{"compound": "AlLiO₈Te₂", "space_group": "C2/m", "system": "lattice parameters set to LiAlSe₂O₈ values", "method": "DFT-r2SCAN", "mean nearest-neighbour (NN) spacing [Å]": 1.820, "mean bond length between the Te site and its 4 nearest neighbours [Å]": 1.812}
{"compound": "Pb₃Si₂Sn₃", "space_group": "P3m1", "system": "+1% equibiaxial strain in (0001), other strain components zero", "method": "DFT-r2SCAN", "mean nearest-neighbour (NN) spacing [Å]": 2.722, "minimum distance from Si to its nearest neighbors [Å]": 2.394, "longest center-to-vertex distance in the Si coordination polyhedron [Å]": 2.394}